First-principles data

Compound & Case & Method & Remark & Reaction energy per molecule (from the uncoated surface and the gas, negative if favourable) [eV] & Reaction energy per area (from the uncoated surface and the gas, negative if favourable) [eV/nm²] \\
\hline
bare α-Al2O3(0001) & ordered monolayer of the phosphonic acid C2H7O3P (R-PO(OH)2 → RPO3H* + H*, R = ethyl, H* on a surface anion), 2.56 molecules per nm², 1 per cell & rev-vdW-DF2 & not checked against measurements; protons moved, so the layer isn't quite the equation's product; includes a rearrangement of the surface & -4.54 & -11.6 \\